Computed values

PtRhO$_4$ [#65] | DFT (r2SCAN) | formation enthalpy: -0.78 eV/atom
LiMoBeB$_2$ [#119] | DFT (r2SCAN) | formation enthalpy: -0.12 eV/atom